{"formula": "HfZrO₄", "sg": "#115", "case": "-1.2% equibiaxial strain in (001)", "xc": "GGA-PBE", "ΔE vs. the undeformed cell [meV atom⁻¹]": 5.955, "mean in-plane stress σ_∥ (positive = tensile) [GPa]": -6.803}
{"formula": "Hf₃ZrO₈", "sg": "#25", "case": "+1.6% equibiaxial strain in (100), other strain components zero", "xc": "GGA-PBEsol", "ΔE vs. the undeformed cell [meV atom⁻¹]": 6.483, "mean in-plane stress σ_∥ (positive = tensile) [GPa]": 6.239}